crystal, theory, remark, result
a-Se0.54Ge0.37Ga0.09, r²SCAN+D3, a learned potential made the glass, per-atom formation energy -0.238 eV per atom
a-Si0.65B0.17Mg0.12Al0.06Ox, r²SCAN+rVV10, a learned potential made the glass, density 2.351 g/cm³; Young's modulus 61.6 GPa; average cation coordination number 3.91; mean bond length 1.656 Å; energy of formation ΔE_f -2.89 eV per atom
a-Te0.624As0.19S0.186, a learned potential, -, density 5.122 g/cm³; atomic number density 30.91 atoms/nm³; mean coordination number ⟨r⟩ 2.46
a-Se0.57As0.21In0.17Ag0.05, r²SCAN+rVV10, a learned potential made the glass, density 5.144 g/cm³; Young's modulus 24.1 GPa; mean coordination 3.13; mean bond length 2.585 Å; energy of formation ΔE_f -0.247 eV per atom
a-Ga0.78In0.1Sn0.07Zn0.05Ox, r²SCAN+rVV10, a learned potential made the glass, density 5.586 g/cm³; Young's modulus 120 GPa; average cation coordination number 4.80; mean bond length 1.941 Å; energy of formation ΔE_f -1.95 eV per atom
a-Hf0.51Zr0.29Lu0.12Ti0.08Ox, r²SCAN with HSE06's shift, a learned potential made the glass, calculated optical band gap E_g from the Tauc plot 4.55 eV; real part of the refractive index at 633 nm 2.124
a-Al0.64Hf0.36Ox, r²SCAN+rVV10, a learned potential made the glass, density 5.945 g/cm³; Young's modulus 154 GPa; average cation coordination number 5.25; mean bond length 1.941 Å; energy of formation ΔE_f -3.41 eV per atom
a-La0.47Ti0.38Nb0.15Ox, r²SCAN+rVV10, a learned potential made the glass, density 5.321 g/cm³; Young's modulus 103 GPa; average cation coordination number 6.51; mean bond length 2.251 Å; energy of formation ΔE_f -3.52 eV per atom